Simulation summary

Q: What does HSE06 give for Ti6TeSe (Pm-3)?
A: The V/N is 16 A^3/atom.

Q: What does vdW-DF3-opt1 give for cubic Ni6InGaN (F-43m)?
A: The V/N is 11 A^3/atom.

Task: estimate the rev-vdW-DF2 result for trigonal In2TeSe (P-3m1).
Answer: V/N 33 A^3/atom

Task: estimate the MACE-MPA-0 (machine-learned potential) result for tetragonal Ba2CuAuO4 (P4/mmm).
Answer: V/N 18 A^3/atom